compound	symmetry	system	functional	electron affinity χ [eV]
HZO(010) surface	P2_1/m	t_film = 7.1 Å	DFT (PBE)	2.26